Computed values

When FeTiO3 (ilmenite, R-3) is measured, the formation enthalpy is -288.5 kcal/mol.
Q: What does r2SCAN+U give for iron(II) titanate (P$\bar{1}$, #2)?
A: The heat of formation is -2.59 eV/atom.

Task: estimate the r2SCAN meta-GGA result for Mg$_{4}$VO$_{5}$ (C2/m, #12).
Answer: heat of formation -2.82 eV/atom

Task: estimate the optB86b-vdW result for K$_{3}$BrCl$_{2}$ (Immm, #71).
Answer: heat of formation -2.05 eV/atom

Q: What does r2SCAN meta-GGA give for HfTiZnN (Cmcm, #63)?
A: The heat of formation is -1.18 eV/atom.

Q: What does r2SCAN meta-GGA give for ScTiN$_{2}$ (C2/m, #12)?
A: The heat of formation is -2.05 eV/atom.

Q: What does r2SCAN+rVV10 give for SmCuS$_{2}$ (P2$_{1}$/c, #14)?
A: The heat of formation is -1.64 eV/atom.

Task: estimate the HSE06 hybrid DFT result for MnVO4 (Imma).
Answer: heat of formation -2.17 eV/atom

Q: What does HSE06 hybrid DFT give for K$_{2}$ZnTe$_{2}$ (Ibam, #72)?
A: The heat of formation is -1.01 eV/atom.

Q: What does r2SCAN meta-GGA give for YOs$_{2}$Si$_{2}$ (I4/mmm, #139)?
A: The heat of formation is -0.79 eV/atom.

Q: What does r2SCAN meta-GGA give for Ag$_{3}$Au$_{4}$ (Immm, #71)?
A: The heat of formation is -0.07 eV/atom.

Task: estimate the r2SCAN+rVV10 result for MgBeSn$_{2}$P$_{4}$ (I$\bar{4}$, #82).
Answer: heat of formation -0.33 eV/atom

Q: What does r2SCAN+rVV10 give for barium hafnium sulfide (P6$_{3}$/mmc, #194)?
A: The heat of formation is -2.10 eV/atom.